Nd$_{2}$SrTe$_{4}$ (space group I$\bar{4}$2d) | DFT-PBE | density 6.48 g/cm³ | energy above competing phases 21 meV/atom
ReF7 (space group P-1), species: F2 | r²SCAN+rVV10 | energy to give off F2 3.29 eV per molecule | mass that the first step gives off as F2 6.0 %
MgV2B6 (space group R-3m) | DFT-r2SCAN | density 4.34 g/cm³ | energy above competing phases -22 meV/atom | cohesive energy 5.95 eV/atom | states at Fermi level 0.11 per eV per atom
Fe$_{3}$Cl$_{8}$ (space group P2/m) | r²SCAN+rVV10 | density 3.03 g/cm³ | energy above competing phases 28 meV/atom | cohesive energy 3.42 eV/atom | states at Fermi level 0.50 per eV per atom
Ba2Sr2Mn2Fe2O9 (space group P4/mmm) | DFT-r2SCAN | magnetic moment 0.0 μB/atom
scheelite NbLuO$_{4}$ | r²SCAN+rVV10 | density 7.82 g/cm³ | energy above competing phases -109 meV/atom | cohesive energy 7.27 eV/atom
Zn$_{2}$Ba (space group C2/m) | DFT-r2SCAN | volume 27 Å³/atom
LiCa3Mg (space group R3m) | r²SCAN+rVV10 | density 1.49 g/cm³ | cohesive energy 2.03 eV/atom | states at Fermi level 0.915 per eV per atom
CrVO3 (space group R3c) | r²SCAN+U | calculated band gap 1.5 eV
BiAuI4 (space group P2/m) | DFT-PBE | magnetic moment 0.0 μB/atom
Ga$_{4}$Mn (space group Im$\bar{3}$m), transition: Néel | PBE force theorem, mean field | mean-field Néel temperature by the force theorem 531 K
ScCuSrSe$_{3}$ (space group Cmcm) | DFT-HSE06 | calculated least direct gap 1.84 eV
CdPbF$_{6}$ (space group R$\bar{3}$) | r²SCAN+rVV10 | bulk modulus 30 GPa
MnMg$_{3}$Te$_{4}$ (space group Pm) | r²SCAN+rVV10 | density 4.00 g/cm³ | cohesive energy 3.23 eV/atom
W$_{3}$CuTeI$_{5}$ (space group P$\bar{1}$) | DFT-HSE06 | calculated band gap 2.2 eV
EuB$_{2}$S$_{4}$ (space group I422) | r²SCAN+rVV10 | magnetic moment 1.0 μB/atom
Al$_{2}$O$_{2}$ClF (space group P2$_{1}$/m) | vdW-DF-cx | exfoliation energy 14.6 meV/Å²
CaGeB$_{2}$O$_{6}$ (space group R$\bar{3}$) | DFT-r2SCAN | volume 10 Å³/atom
NbCoC2 (space group P4/nmm) | DFT-r2SCAN | volume 9 Å³/atom
Rb2PdP2 (space group Cmcm) | DFT-HSE06 | calculated band gap 1.8 eV
Ac3SnSe3 (space group C2) | DFT-HSE06 | calculated least direct gap 0.66 eV
SnCoSc (space group P4$_{2}$/mmc) | DFT-r2SCAN | spin polarisation of a current along its best direction 79 % | largest altermagnetic splitting 0.88 eV | mean altermagnetic splitting 0.193 eV | lead of the best altermagnetic order over the best other 32.0 meV per magnetic atom
K$_{2}$S (space group Fm$\bar{3}$m) | PBEsol's harmonic phonons, and in part a learned potential's expansion of a structure that it relaxed and DFT didn't | zero-point shift of the gap -259 meV | shift of the gap at 300 K from the static crystal's -475 meV | change of the gap with temperature near 300 K -1.033 meV/K
CaGd2CBr3 (space group I4122) | r²SCAN+rVV10 | largest atomic moment 7.03 μB | magnetisation 0.00 T | size of the spin polarisation at Fermi level 0.0 % | lead of parallel spins over the best other order -11 meV per magnetic atom